{"formula": "InGaZnO4 quenched into the amorphous state at 270 K ps⁻¹", "case": "Ga atom (bonded to 4 O at 1.84 to 1.87 Å), defect-free, melt-quenched sample 7", "xc": "DFT (r2SCAN)", "remark": "such values missed their lab check; a learned potential made the glass", "gallium-71 quadrupolar coupling C_Q [MHz]": 20.1, "quadrupolar asymmetry": 0.31}